First-principles data

Crystal & Space group & Method & Result \\
\hline
HfCuAu4 & C2/m & r²SCAN & resistivity–mean free path product along the worst axis 17.2 ×10⁻¹⁶ Ω m² \\
Hf3GeAs2 & Immm & r²SCAN & resistivity–mean free path product along the worst axis 13.6 ×10⁻¹⁶ Ω m² \\
Sc$_{3}$CuN & Cmcm & r²SCAN & resistivity–mean free path product along the worst axis 96.1 ×10⁻¹⁶ Ω m²; transport spin polarization P$_{t}$ 2 % \\
Zr4CoN2 & Cmcm & r²SCAN & resistivity–mean free path product along the worst axis 70.8 ×10⁻¹⁶ Ω m² \\
MnPd9Zn2 & P4/mmm & r²SCAN & resistivity–mean free path product along the worst axis 15.4 ×10⁻¹⁶ Ω m² \\
VCrAl & P3m1 & r²SCAN & resistivity–mean free path product along the worst axis 27.6 ×10⁻¹⁶ Ω m² \\
Ta$_{3}$Au & P4/mmm & r²SCAN & resistivity–mean free path product along the worst axis 9.72 ×10⁻¹⁶ Ω m² \\
YInGe & Cmcm & r²SCAN & resistivity–mean free path product along the worst axis 30.4 ×10⁻¹⁶ Ω m² \\
Ti3Rh4In & R-3m & r²SCAN & resistivity–mean free path product along the worst axis 18.9 ×10⁻¹⁶ Ω m² \\
Ti$_{3}$PdC & Cmcm & r²SCAN & resistivity–mean free path product along the worst axis 42.6 ×10⁻¹⁶ Ω m² \\
Mg6IrPd2 & P-3m1 & r²SCAN & resistivity–mean free path product along the worst axis 14.9 ×10⁻¹⁶ Ω m² \\
La$_{3}$Ga$_{3}$Ge & Imm2 & r²SCAN & resistivity–mean free path product along the worst axis 60.4 ×10⁻¹⁶ Ω m²; transport spin polarization P$_{t}$ 38 % \\
Sc2Fe3Pt & P63/mmc & r²SCAN & resistivity–mean free path product along the worst axis 21.7 ×10⁻¹⁶ Ω m²; transport spin polarization P$_{t}$ 48 % \\
YMg$_{3}$Zn & P2$_{1}$/m & r²SCAN & resistivity–mean free path product along the worst axis 27.7 ×10⁻¹⁶ Ω m² \\
SrPtAl$_{3}$ & Pnma & r²SCAN & resistivity–mean free path product along the worst axis 33.1 ×10⁻¹⁶ Ω m² \\
Fe$_{2}$Rh$_{9}$Cu & P4/mmm & r²SCAN & resistivity–mean free path product along the worst axis 13.2 ×10⁻¹⁶ Ω m² \\
HfAgGa$_{2}$ & P4/mmm & r²SCAN & resistivity–mean free path product along the worst axis 17.6 ×10⁻¹⁶ Ω m² \\
Ti$_{8}$N$_{5}$ & P$\bar{4}$m2 & r²SCAN & resistivity–mean free path product along the worst axis 20.7 ×10⁻¹⁶ Ω m² \\
LaPt$_{3}$Ge & P4mm & r²SCAN & resistivity–mean free path product along the worst axis 15.9 ×10⁻¹⁶ Ω m² \\
TiPd$_{6}$Ag & P4/mmm & r²SCAN & resistivity–mean free path product along the worst axis 11.9 ×10⁻¹⁶ Ω m² \\
TbPt2Sn & P63/mmc & r²SCAN & resistivity–mean free path product along the worst axis 23.6 ×10⁻¹⁶ Ω m² \\
Y$_{2}$PtSe & Cmcm & r²SCAN & resistivity–mean free path product along the worst axis 48.4 ×10⁻¹⁶ Ω m² \\
La$_{10}$ZnSi$_{5}$ & Fmm2 & r²SCAN & resistivity–mean free path product along the worst axis 49.2 ×10⁻¹⁶ Ω m²; transport spin polarization P$_{t}$ 17 % \\
MgGaAlGe & R3m & r²SCAN & resistivity–mean free path product along the worst axis 65.6 ×10⁻¹⁶ Ω m² \\